DFT results

Q: What does DFT (PBEsol) give for SrNiN [Pnma]?
A: The density is 5.12 g/cm³, the energy above competing phases is 75 meV/atom and the states at Fermi level is 0.31 per eV per atom.

Task: estimate the r2SCAN meta-GGA result for Au2RuO5 [Amm2].
Answer: volume 14.1 Å³/atom

Task: estimate the r2SCAN+rVV10 result for silver(I) selenite [P-3].
Answer: net magnetic moment 0.00 μB/atom

Task: estimate the HSE06 hybrid DFT result for KLaReTcO6 [P21/m].
Answer: volume 12.4 Å³/atom